- Nb3W4Mo4, (100) film, thickness ≈ 14 Å, indices referred to the ordered cell, Al substituted for the outermost W: hybrid DFT (HSE06) average DOS within approximately ±0.2 eV of the Fermi level 0.563 states/eV per atom